{"compound": "ZnTe", "space_group": "F-43m", "system": "H_Te, charge +1, H relaxed off the site, like an interstitial beside a vacancy", "method": "r²SCAN", "smallest eigenvalue of the on-site force-constant matrix of H [eV/Å²]": 1.4, "intermediate principal value of the onsite force-constant tensor Φ_ii of the hydrogen atom [eV/Å²]": 2.0, "on-site force constant of H along the stiffest direction [eV/Å²]": 4.5}